non-crystalline In–Ga–Zn oxide with [In]:[Ga]:[Zn] = 10:1:1, O atom (bonded to 3 In; 3.88 Å from the defect) at interstitial H (charge -1; as H on metal; nearest metals In at 1.9 Å, In at 1.9 Å, In at 2.4 Å, Zn at 2.7 Å and In at 3.0 Å)
functional: r²SCAN
remark: not checked against measurements; a learned potential made the glass; usually not the lowest form at this charge; without the cell's charged background, about 0.2 eV higher per unit of positive charge; with the core hole its sign may differ
O 1s binding energy shift in the initial-state approximation, relative to the O mean in the pristine film: 0.17 eV
change in the atom's initial-state O 1s binding energy on introducing the defect: 0.05 eV

SiOCH model surface of methylated a-SiO2 (2.8 Si-CH3/nm², 1.4 OH/nm²), reaction O-H* + Si2Cl6 → O-SiCl3* + SiHCl3, 1.45 nm² cell, gas at 10 Pa
functional: transition-state theory on rev-vdW-DF2//r²SCAN+rVV10
remark: this method missed its lab check on sticking probabilities; one patch of a glass that a learned potential made; the slab may have a lower form; with estimated vibrations
lg(r_net / s⁻¹) per site, competing pathways excluded, T = 150 °C: -14.7
lg(r_net / s⁻¹) per site, competing pathways excluded, T = 250 °C: -12.3
lg(r_net / s⁻¹) per site, competing pathways excluded, T = 350 °C: -10.6
lg(r_net / s⁻¹) per site, competing pathways excluded, T = 450 °C: -9.4

bare amorphous Al2O3, C atom (in C2H6Al; bonded to 3 H and Al, and to Al of the surface) of reacted AlMe2Cl (split into C2H6Al (on Al and O) and Cl (on Al)), coverage 0.90 per nm²
functional: PBEsol ΔSCF on r²SCAN+rVV10 geometries
remark: not checked against measurements; one small patch, and a learned potential made the glass; other products may be lower
C 1s core-level shift (CLS) referenced to C coordinated by 3 H and Al in the free AlMe2Cl molecule: 0.57 eV

cubic NiAl (Pm-3m, cubic), (5 -1 1) free surface, unreconstructed, vicinal to Al-ended (100), second lowest-energy edge termination in PBEsol at midway chemical potentials, whose least coordinated atom is Al with 6 neighbours, stoichiometric
functional: PBEsol
remark: not checked against measurements
specific surface energy (chemical potentials midway between the pure elements' limits): 2.25 J/m^2

gaseous ZrCl(NH2)3, name: triamidochlorozirconium
functional: CCSD(T)//ωB97X-D3(BJ)
remark: not checked against measurements; the ion is at best metastable
anion vertical detachment energy: 0.95 eV

In (I4/mmm), body-centred tetragonal structure, in tension along [110], other stresses relaxed
functional: r²SCAN
remark: in r2SCAN the structure is unstable, or nearly so, even before it's strained
spacing of the In-In neighbours stretched most by the load at 0% strain in tension: 3.227 Å
spacing of the In-In neighbours stretched most by the load at 1% strain in tension: 3.241 Å
spacing of the In-In neighbours stretched most by the load at 1.75% strain in tension: 3.256 Å
spacing of the In-In neighbours stretched most by the load at 2.1% strain in tension: 3.262 Å
spacing of the In-In neighbours stretched most by the load at 2.5% strain in tension: 3.270 Å

Ga-Zn-O in the amorphous phase (Ga:Zn at. ratio 1:1), O atom (bonded to 4 Zn; 2.87 Å from the defect) at an O vacancy holding two H (charge 0; as two H on metals; the missing O was bonded to 2 Ga and 2 Zn; nearest metals Ga at 1.9 Å, Zn at 2.3 Å, Zn at 2.7 Å, Zn at 3.0 Å and Ga at 3.0 Å)
functional: LAK on r²SCAN geometries
remark: such values missed their lab check; a learned potential made the glass; the sign means little, as η is near 1
C_Q(¹⁷O): 1.28 MHz

bare WC(0001), ending in W, reaction MoCl5 → MoCl4* + Cl* at a full inhibitor layer of aniline (bound by aniline → C6H6N* + ½ H2; 3.4 per nm²), 0.88 nm² cell
functional: rev-vdW-DF2//r²SCAN+rVV10
remark: not checked against measurements; other bonds change too
ΔE, separated reactants → adsorbed products: -3.90 eV

SiMe3Cl adsorbed on bare W(110), coverage 0.88 per nm², intact
functional: RPA@PBEsol//r²SCAN+rVV10
remark: not checked against measurements; at best metastable, as a reacted form is lower in r2SCAN+rVV10
E_ads (negative for stable adsorption): -0.52 eV

wurtzite CdS (P63mc, hexagonal), Fe_{i}
functional: HSE06
remark: a lower state may be missing; this method missed its lab check on levels
ZPL energy for hole capture by the +1 charge state: 1.52 eV
structural relaxation energy after a defect of charge +1 captures a hole: 0.66 eV
avg. phonon energy (h⁺ capture at q = +1): 25 meV
lower bound to the Huang-Rhys S factor for hole capture at a centre in charge state +1: 26.3
classical activation barrier to radiationless hole capture at a centre of charge +1: 0.28 eV
PL band maximum ħω_max for radiative capture of a VBM hole in charge state +1: 0.86 eV

CO_N defect in free-standing single-layer h-BN
functional: HSE06
remark: depends on the cell's size; not checked against measurements
formation energy when neutral (from graphite, O2 gas and N2 gas): 3.15 eV

orthorhombic ZrAl (Cmcm, orthorhombic), V_{Al}
functional: r²SCAN
remark: not checked against measurements; a lower path may exist; uses lower magnetic states in which it wasn't relaxed
pressure derivative of the migration enthalpy, ∂Hm/∂p, for hops along b: 14.2 Å^3
Vineyard prefactor for migration along b: 60 THz
unstable-mode frequency (magnitude) at the saddle point for diffusion along the b axis: 4.7 THz

splitting of surface-bound Ta(HCl)NCl3 into surface-bound TaNCl3 and HCl on the nitrogen-terminated (10-11) face of the epsilon phase of TaN
functional: harmonic transition-state theory on optB88-vdW//rev-vdW-DF2
remark: the same calculation in rev-vdW-DF2 missed its lab check on barriers; the barrier may be far too high, as the path may not begin at the reactant's lowest pose; no saddle, as the path falls straight to the products; a reactant or product has no intact minimum; further bonds break past the saddle
log10 of the forward rate constant in s⁻¹ at 200 °C: 6.7
log10 of the forward rate constant in s⁻¹ at 300 °C: 7.8
log10 of the forward rate constant in s⁻¹ at 400 °C: 8.6

CH3I on Al/Co-terminated CoAl(110)
functional: r²SCAN+rVV10//rev-vdW-DF2
remark: the same calculation in rev-vdW-DF2 missed its lab check on binding energies; the slab's lower magnetic state isn't used
Gibbs free energy change on adsorption (harmonic) at 200 °C and 10 Pa: -0.10 eV
Gibbs free energy change on adsorption (harmonic) at 300 °C and 10 Pa: 0.13 eV
Gibbs free energy change on adsorption (harmonic) at 400 °C and 10 Pa: 0.35 eV

3C-SiC (F-43m, cubic), Gd_{Si}, charge -1, no free-carrier scattering
functional: HSE06 (partly with r²SCAN force constants) + T-matrix and Boltzmann transport
remark: the same calculation in r2SCAN missed its lab check on dopants that give free carriers; the defect's scattering is probably a little low; from a small supercell, whose images affect the defect strongly
threshold defect concentration (10% decrease in lattice thermal conductivity κ_lat, 300 K): 1.9e+18 per cm³
threshold defect concentration (50% decrease in lattice thermal conductivity κ_lat, 300 K): 3.5e+19 per cm³

the transition state of the gas-phase reaction HfI4 + HOSiH2OSiH2OH → Hf(OSiH2OSiH2OH)I3 + HI, singlet path; second reactant: a molecular model of a pair of neighbouring silanols; surface modeled: silica
functional: ωB97X-D3(BJ)
remark: another of the model's groups binds in the highest saddle, which may lie too low
magnitude of ν_imag: 626 cm-1
Hf···O separation in the additional bonding contact between the reactants: 2.31 Å
MBO of the extra Hf–O bond between the two reactants: 0.37
sum of Hirshfeld charges on the atoms of the first reactant: -0.03 e